DFT results

trigonal NbS2 (No. 164)
functional: PBE+D3(BJ)
average volume per atom: 18.2 Å3/atom

SnGe2Se2Te (P3m1)
functional: HSEsol
calculated bandgap energy: 0.64 eV

orthorhombic In3Na5O4 (No. 25)
functional: DFT-r2SCAN
N(E) within ~0.4 eV of EF: 0.116 states/eV per atom

orthorhombic Sn3ZnO4 (No. 25), 2D sheet, number of layers: 2
functional: LAK
calculated bandgap energy: 1.31 eV

NaSbSeTe (R3m), (11-20) surface, 6.3 Å film
functional: DFT-PBEsol
surface formation energy: 0.49 J/m2

rhombohedral LaOF(0001), film 13.4 angstroms in thickness
functional: DFT-r2SCAN
surface formation energy: 0.92 J/m2

nickeline (NiAs) (P63/mmc), (10-10) surface, 12.7 Å film
functional: DFT-PBE
work function Φ: 4.86 eV

orthorhombic ScNbSi2(010) (No. 26), film 10.4 angstroms in thickness
functional: PET-OMAD-S (machine-learned potential)
surface formation energy: 1.92 J/m2